HgCd3Cl8 (R-3m), interstitial Hg, in equilibrium with the phases into which the crystal would decompose | r2SCAN+rVV10 with HSE06 band edges (remark: further charges may be stable) | formation energy with Fermi level at valence band top (charge +2) -2.59 eV | formation energy with Fermi level at valence band top (charge +1) -0.35 eV | formation energy with Fermi level at valence band top (charge 0) 2.04 eV
Mg3BN3 (P4/mmm), Si_{B} center | DFT-HSE06 (remark: further charges may be stable) | transition level above valence band (-1/-2) 1.06 eV | transition level below conduction band (-1/-2) 0.20 eV
Ag3BiCd2O6 (C2/m), In_{Cd} center, in equilibrium with the phases into which the crystal would decompose | r2SCAN with HSE06 band edges (remark: further charges may be stable) | formation energy with Fermi level in mid gap 0.68 eV
corundum-type Mg4Nb2O9, Vac_{O} center, site 6f at 0.29 0 0.25 | DD-RSH-CAM (remark: further charges may be stable) | transition level above valence band (+2/+1) 4.24 eV | transition level below conduction band (+2/+1) 2.59 eV | transition level above valence band (+1/0) 4.70 eV | transition level below conduction band (+1/0) 2.13 eV
SrIn2Se4 (Fddd), Vac_{Se} center, site 32h at 0.0 0.09 0.5 | r2SCAN+rVV10 with HSE06 band edges (remark: further charges may be stable) | transition level above valence band (+2/0) 1.11 eV | transition level below conduction band (+2/0) 1.44 eV | transition level above valence band (0/-1) 2.35 eV | transition level below conduction band (0/-1) 0.20 eV
monoclinic HfO2, Na_{i} center, in the growth that favours it most | r2SCAN with HSE06 band edges (remark: further charges may be stable) | formation energy with Fermi level in mid gap 1.11 eV
α-quartz SiO2 (P3221), C on O's site next to a vacancy of O | DFT-HSE06 (remark: C_O–v_O(-2) has rearranged away from the named sites; shallow levels aren't counted) | lowest stable charge -2 e
SnS2 (R-3m), self-trapped hole (STH) | r2SCAN+rVV10 (remark: no self-trapped carrier was found) | trapping energy 0.00 eV